With r2SCAN+D3(BJ)-ATM, we obtain for the (0001) face of Pu2TaRh9 in P-3m1 (13.6 Å thick film) a specific surface energy of 2.13 J/m^2.

Calculations on the (110) face of La8Ag2Al in C2/m (4.9 Å thick film) with GGA-PBEsol yield a specific surface energy of 0.87 J/m^2.

With PBEsol+SOC, we obtain for the (111) surface of NpH2 in Fm-3m (11.8 Å film) (remark: not the ground state; doubtful: differences from other cells or methods may come from unequal k-meshes, smearings or other settings) a specific surface energy of 1.18 J/m^2.

Calculations on the (010) face of LiCNS in Pnma (5.4 Å thick film) with PET-OMat-S (machine-learned potential) yield a specific surface energy of 0.10 J/m^2.